Simulation summary

NbWS4 in P-6m2, on the lattice of NbWSe4 by rVV10 => mean distance to the nearest neighbour 2.509 Å, mean distance from the S site to its 3 nearest neighbours 2.509 Å
La2ScLuO6 in Pm, +1% uniaxial strain along [001], other dimensions held by GGA-PBE => mean distance to the nearest neighbour 2.203 Å, shortest distance from Sc to its first shell of neighbours 2.011 Å, longest distance from Sc to its first shell of neighbours 2.052 Å
ordered W$_{0.5}$Mo$_{0.5}$O$_3$, 2D slab, biaxial strain ε$_∥$ = -2% by r²SCAN => mean distance to the nearest neighbour 1.773 Å, height between the outermost atoms 6.496 Å, shortest distance from Mo to its first shell of neighbours 1.669 Å, longest distance from Mo to its first shell of neighbours 2.022 Å
orthorhombic TiGeSi in F222, No. 22, +3% uniaxial deformation along [100], cell otherwise fixed by GGA-PBEsol => mean distance to the nearest neighbour 2.591 Å, shortest distance from Si to its first shell of neighbours 2.590 Å, longest distance from Si to its first shell of neighbours 2.880 Å
tetragonal InAg in P4/mmm, No. 123, biaxially strained by +3.6% in the (001) plane, cell otherwise fixed by DFT-LDA => mean distance to the nearest neighbour 3.035 Å, shortest distance from In to its first shell of neighbours 3.035 Å, longest distance from In to its first shell of neighbours 3.149 Å
tetragonal GaIn$_6$P$_5$As$_2$ in I4mm, No. 107, biaxially strained by +2.4% in the (001) plane, cell otherwise fixed by r²SCAN => mean distance to the nearest neighbour 2.649 Å, shortest distance from P to its first shell of neighbours 2.410 Å, longest distance from P to its first shell of neighbours 3.586 Å
orthorhombic ordered Ge$_{0.25}$Si$_{0.75}$ in Fmm2, No. 42, -1.5% uniaxial deformation along [001], cell otherwise fixed by GGA-PBEsol => mean distance to the nearest neighbour 2.355 Å, shortest distance from Ge to its first shell of neighbours 2.375 Å, longest distance from Ge to its first shell of neighbours 2.422 Å
monoclinic NiPd$_2$PtSi$_4$ in Pm, No. 6, under +1.12% shear between [001] and [010] by GGA-PBEsol => mean distance to the nearest neighbour 2.373 Å, shortest distance from Si to its first shell of neighbours 2.342 Å, longest distance from Si to its first shell of neighbours 2.803 Å
tetragonal Sn$_3$CdPb$_2$Te$_6$ in P4/mmm, No. 123, +1% uniaxial deformation along [110], cell otherwise fixed by GGA-PBEsol => mean distance to the nearest neighbour 3.080 Å, shortest distance from Sn to its first shell of neighbours 3.055 Å, longest distance from Sn to its first shell of neighbours 3.187 Å
InGaTe2, sheet by GGA-PBE => mean distance to the nearest neighbour 2.717 Å, height between the outermost atoms 5.324 Å, lattice constant a 4.240 Å, mean distance from the Te site to its 3 nearest neighbours 2.793 Å
monoclinic ordered SnS$_{0.375}$Se$_{0.625}$ in C2/m, No. 12, same cell size and shape as Ge$_8$S$_3$Se$_5$ by r²SCAN => mean distance to the nearest neighbour 2.738 Å, mean distance from the Sn site to its 6 nearest neighbours 2.767 Å
trigonal GaBaGeH in P3m1, No. 156 by GGA-PBE (remark: doubtful) => mean distance to the nearest neighbour 2.194 Å
monoclinic In$_5$Ag$_4$Au$_3$ in Cm, No. 8, biaxially strained by -2.25% in the (010) plane, cell otherwise fixed by r²SCAN => mean distance to the nearest neighbour 2.772 Å, shortest distance from Au to its first shell of neighbours 2.692 Å, longest distance from Au to its first shell of neighbours 3.003 Å
orthorhombic ordered WS$_{1.5}$Te$_{0.5}$ in Imm2, No. 44, biaxially strained by +1.6% in the (010) plane, cell otherwise fixed by PBE+D3(BJ) => mean distance to the nearest neighbour 2.468 Å, shortest distance from S to its first shell of neighbours 2.401 Å, longest distance from S to its first shell of neighbours 2.438 Å
monoclinic VGaY$_2$O$_7$ in Cm, No. 8, -2.25% uniaxial deformation along [010], cell otherwise fixed by GGA-PBEsol => mean distance to the nearest neighbour 1.835 Å, shortest distance from V to its first shell of neighbours 1.677 Å, longest distance from V to its first shell of neighbours 1.732 Å
monoclinic ordered Zr$_{0.5}$Ti$_{0.5}$PdSi$_2$ in Pm, No. 6, under +1.5% shear between [010] and [001] by GGA-PBEsol => mean distance to the nearest neighbour 2.472 Å, shortest distance from Pd to its first shell of neighbours 2.466 Å, longest distance from Pd to its first shell of neighbours 2.754 Å
Au3Al in Pm-3m, on the lattice of Au3Mg by GGA-PBEsol => mean distance to the nearest neighbour 2.881 Å, mean distance from the Al site to its 12 nearest neighbours 2.881 Å
orthorhombic Sn$_8$AuPd in C222, No. 21, +1.6% uniaxial deformation along [010], cell otherwise fixed by GGA-PBEsol => mean distance to the nearest neighbour 2.807 Å, shortest distance from Pd to its first shell of neighbours 2.796 Å, longest distance from Pd to its first shell of neighbours 2.804 Å
SbSe3 in P4/mmm, +1.8% shear strain between [001] and [100] by GGA-PBEsol => mean distance to the nearest neighbour 2.811 Å, shortest distance from Se to its first shell of neighbours 2.794 Å, longest distance from Se to its first shell of neighbours 2.888 Å
MoSe$_2$ (molybdenum diselenide), 2D slab, same cell size and shape as MoS$_2$ by GGA-PBE => mean distance to the nearest neighbour 2.517 Å, height between the outermost atoms 3.438 Å, mean distance from the Se site to its 3 nearest neighbours 2.517 Å
GeO (germanium monoxide), 2D slab by r²SCAN => mean distance to the nearest neighbour 1.916 Å, height between the outermost atoms 2.342 Å, lattice constant b 5.111 Å, mean distance from the Ge site to its 4 nearest neighbours 2.112 Å
tetragonal ordered Ba$_{0.5}$Sr$_{0.5}$TiO$_3$ in P4/mmm, No. 123, same cell size and shape as BaSrZr$_2$O$_6$ by DFT-LDA => mean distance to the nearest neighbour 2.214 Å, mean distance from the Ti site to its 6 nearest neighbours 2.061 Å
tetragonal NiCeLaO$_4$ in I4mm, No. 107, biaxially strained by +3% in the (001) plane, cell otherwise fixed by GGA-PBE => mean distance to the nearest neighbour 2.104 Å, shortest distance from O to its first shell of neighbours 1.930 Å, longest distance from O to its first shell of neighbours 2.382 Å
monoclinic ScLa$_3$O$_6$ in Cm, No. 8, same cell size and shape as La$_3$YO$_6$ by r²SCAN => mean distance to the nearest neighbour 2.270 Å, mean distance from the Sc site to its 7 nearest neighbours 2.482 Å